DFT results

When niobium chromium phosphide (NbCrP₃) (P2₁/m) is calculated with r2SCAN+rVV10, the formation energy is -0.69 eV/atom.
When Br₆PoRu (Fdd2) is calculated with r2SCAN+rVV10, the formation energy is -0.42 eV/atom.
We ran r2SCAN on hafnium iron germanide (HfFeGe) (P-62m) and found that its formation energy is -0.54 eV/atom.
We ran r2SCAN+U on copper tin oxide (Cu₃SnO₅) (P2₁2₁2₁) and found that its formation energy is -1.12 eV/atom.
When hafnium molybdenum oxide (HfMo₃O₆) (P2₁/c) is calculated with r2SCAN, the formation energy is -2.27 eV/atom.
We ran r2SCAN on strontium mercury hafnium oxide (SrHgHf₂O₆) (Cmcm) and found that its formation energy is -3.02 eV/atom.
We ran r2SCAN+rVV10 on palladium scandium telluride (PdScTe₃) (Cm) and found that its formation energy is -0.88 eV/atom.
We ran r2SCAN on titanium palladium silicide (TiPd₃Si₃) (P-62m) and found that its formation energy is -0.58 eV/atom.
When BHf₃N₅ (P2/m) is calculated with r2SCAN, the formation energy is -1.65 eV/atom.
We ran r2SCAN on Ba3CaGeN4 (P21/c) and found that its formation energy is -0.74 eV/atom.
When O₂SeZn₃ (Pca2₁) is calculated with r2SCAN+rVV10, the formation energy is -1.29 eV/atom.
We ran r2SCAN+rVV10 on zirconium tetrabromide (P2/c) and found that its formation energy is -1.58 eV/atom. In experiments on ZrBr4 (Pa-3), the formation enthalpy is -760.7 kJ/mol (single crystal, 298.15 K, solution calorimetry).
We ran r2SCAN+rVV10 on magnesium manganese iron sulfide (MgMnFeS₃) (R3m) and found that its formation energy is -1.07 eV/atom.
We ran r2SCAN on HfNbFe3Cu (R3m) and found that its formation energy is -0.06 eV/atom.
When copper manganese oxide (CuMn₂O₃) (Cm) is calculated with HSE06, the formation energy is -1.55 eV/atom.
We ran HSE06 on magnesium osmium oxide (MgOs₂O₆) (P321) and found that its formation energy is -1.34 eV/atom.
We ran r2SCAN on BaLaO2 (P-3m1) and found that its formation energy is -2.96 eV/atom.
We ran r2SCAN on Ca2Ga(CN2)2N (P21) and found that its formation energy is -0.84 eV/atom.
We ran r2SCAN on InTi4N5 (R-3m) and found that its formation energy is -1.49 eV/atom.
When zinc scandium oxide (ZnScO) (P3) is calculated with r2SCAN, the formation energy is -2.22 eV/atom.
When the Na-Cd-Bi compound NaCdBi (P4/nmm) is calculated with r2SCAN+rVV10, the formation energy is -0.32 eV/atom.
We ran r2SCAN+U on strontium manganese tungsten oxide (Sr₂MnWO₆) (P2₁/c) and found that its formation energy is -2.79 eV/atom.
We ran r2SCAN on lithium tantalum manganese hydride (LiTaMnH₆) (F-43m) and found that its formation energy is -0.14 eV/atom.
When the Fe-Ni compound Fe₁₅Ni₁₇ (R-3m) is calculated with PBEsol, the formation energy is 0.03 eV/atom.